DFT results

rSCAN gives ZrSnS2TeSe in Cc (1 + 1 superlattice) (remark: doubtful: it includes the strain energy of another functional's geometry) a formation energy of -0.9 eV per atom.

DFT-r2SCAN gives ordered ZrSi$_{0.5}$Ge$_{0.5}$ in #14 (m/n superlattice, m = 2, n = 2) a mean separation ⟨d⟩ between silicon and its 9 closest neighbors of 2.737 angstrom and a mean separation ⟨d⟩ between germanium and its 9 closest neighbors of 2.772 angstrom.

TM predicts that Cr2B in I4/mcm has a density of states within about 0.4 eV of the Fermi energy of 0.806 states/eV per atom.

DFT-r2SCAN gives PdPtSi in P4/mmm (2 + 2 superlattice) a θ$_D$ from elastic constants of 312.1 K.

LAK gives BiY$_2$O$_2$ in #139 a cell volume per atom of 21 Å³/atom.

WC gives ordered NbIrSi$_{0.5}$Ge$_{0.5}$ in #187 a density of states within about 0.4 eV of the Fermi energy of 0.357 states/eV per atom.

TM predicts that NiCuNb in #74 (m/n superlattice, m = 1, n = 1) has a density of states within about 0.4 eV of the Fermi energy of 1.343 states/eV per atom.

BEEF-vdW predicts that LaYMnRh2 in Pmmn (2 + 2 superlattice) (remark: doubtful: it includes the strain energy of another functional's geometry) has a formation energy of -0.6 eV per atom.